bixbyite In₂O₃, Ru-for-In substitution, charge +1, spin 1, on the In site with 6 O at a mean 2.18 Å, about Ci symmetry, nucleus: In with 6 O at 2.12 to 2.29 Å, 3.34 Å from the atom with the most spin, mean of 2 alike by DD-PBE0 on HSE06 geometries (remark: the sign means little, as η is near 1) -> ¹¹⁵In nuclear quadrupole coupling constant -134 MHz